First-principles data

Q: What does HSE03 give for Mn3AgN (P-4m2)?
A: The computed band gap is 0.00 eV.